Simulation summary

We ran HSE on an indium dangling bond with two As neighbours and one O neighbour plus an added F atom, near an Al2O3/InAs(001) (In-terminated) interface (depth 0.5 Å in InAs from interface 2, between its lower cation-terminated (001) face and Al2O3) (remark: one site in one model; a nearby site is lower; a lower state of another sort isn't counted; the site was built around H, so may be tight; a lower structure may be missing; the passivant also bonds to other atoms; includes a wider rearrangement of the stack; not checked against measurements) and found that its fluorine binding energy referenced to the free atom (Fermi energy at the InAs valence-band maximum, positive if favourable) is 3.78 eV, its energy released on binding a free F atom with the Fermi level in the middle of the InAs band gap is 3.91 eV and its fluorine binding energy referenced to the isolated atom in the n-type limit (Fermi energy at the CBM of InAs, positive if favorable) is 4.03 eV. We ran HSE on the Si_2Ge≡Ge• dangling bond with added F, near the SiO2/relaxed Si0.5Ge0.5(001) interface (at a depth of 0.5 Å in the Si0.5Ge0.5 from interface 2) (remark: one site in one model; the site was built around H, so may be tight; a lower structure may be missing; not checked against measurements) and found that its binding energy of F relative to a free F atom (positive if bound), charge state 0 before and after binding is 4.80 eV, its fluorine binding energy referenced to the free atom (Fermi energy at the Si0.5Ge0.5 valence-band maximum, positive if favourable) is 4.80 eV, its energy released on binding a free F atom with the Fermi level in the middle of the Si0.5Ge0.5 band gap is 4.47 eV and its fluorine binding energy referenced to the isolated atom in the n-type limit (Fermi energy at the CBM of Si0.5Ge0.5, positive if favorable) is 4.01 eV.